DFT results

When the (100) face of Ag2CuSbTe4 (space group #121) (6.2 Å film) is calculated with hybrid DFT (HSE06) (remark: doubtful: it includes the strain energy of another functional's geometry), the surface energy is 0.39 J m-2.

When an As-for-S substitution (AsS) (site 1 of 8) in Hf2ZrNbS8 (space group #156) (1 in 24) is calculated with r2SCAN+D3(BJ), the cell length a is 3.584 Å, the c-axis lattice parameter is 23.26 Å, the average distance from the impurity site to the 3 nearest atoms is 2.665 Å and the relative change in mean atomic volume is -0.554 %.